| Crystal | Space group | System | Method | Remark | Vanadium-51 quadrupolar coupling C_Q [MHz] |
|---|---|---|---|---|---|
| monoclinic hafnium oxide | - | vanadium at the hafnium position, charge -1, spin 1, about C1 symmetry, nucleus: V with 7 O at 2.02 to 2.30 Å, part of the defect and with the most spin | PBEsol on HSE06 geometries | not checked against measurements | -4.76 |
| 4H-SiC | P63mc | As on Si's site next to vanadium (V, which isn't a vacancy) on Si's site, 4H polytype, charge 0, spin 1, on the hexagonal site of Si and the quasi-cubic site of Si, about Cs symmetry, nucleus: V with 4 C at 2.01 to 2.07 Å, part of the defect and with the most spin | r2SCAN on HSE06 geometries | not checked against measurements | -0.67 |